{"formula": "Sb4Se3Te3", "case": "atomically thin sheet, uniaxial strain of +2.25% parallel to the shortest primitive vector, no Poisson relaxation", "xc": "GGA-PBE", "E_vac − E_VBM [eV]": 5.27}
{"formula": "boron antimonide (BSb)", "case": "atomically thin sheet", "xc": "LDA", "E_vac − E_VBM [eV]": 4.70}
{"formula": "GeSb2STe3", "case": "atomically thin sheet", "xc": "LDA", "remark": "doubtful", "E_vac − E_VBM [eV]": 5.30}
{"formula": "Ge5SiP6", "case": "atomically thin sheet, ε_biax = +4.8% in plane", "xc": "GGA-PBE", "E_vac − E_VBM [eV]": 5.57}
{"formula": "Hf2ZrS2Se4", "case": "atomically thin sheet, ε_biax = +1% in plane", "xc": "GGA-PBEsol", "E_vac − E_VBM [eV]": 5.80}
{"formula": "Ga2TeSe", "case": "atomically thin sheet", "xc": "GGA-PBE", "remark": "doubtful", "E_vac − E_VBM [eV]": 5.59}
{"formula": "SnSb2Te4", "case": "atomically thin sheet, ε_biax = +0.8% in plane", "xc": "PBE+SOC", "E_vac − E_VBM [eV]": 4.95}
{"formula": "WMoTe4", "case": "atomically thin sheet", "xc": "HSE06@PBE", "E_vac − E_VBM [eV]": 4.88}